We ran rev-vdW-DF2 on OOH on chd-precovered Ru(0001) (1.9 chd/nm²) (1.59 nm² cell, chd: 1,3-cyclohexadiene) (remark: an adsorbed state may be short-lived) and found that its smallest bond length between O of the adsorbate and Ru of the surface is 1.96 angstrom, its oxygen–oxygen bond length in the adsorbate is 1.48 angstrom and its intra-adsorbate O–H bond length is 0.99 angstrom.